r²SCAN gives Ba₅LaRu₂Nb₈O₃₀ (space group P4/m) a largest atomic magnetic moment of 0.46 μB, a magnetisation μ0M of 0.00 T, a magnitude of the spin polarization at the Fermi level of 0.00 % and a FM stabilisation energy against the most favourable competing order of -5 meV per magnetic atom.
r2SCAN+U+rVV10 gives Fe3TaO7 (space group C2/m) (remark: the magnetic order is undecided) a largest atomic magnetic moment of 4.08 μB, a magnetisation μ0M of 0.40 T and a FM stabilisation energy against the most favourable competing order of -61.4 meV per magnetic atom.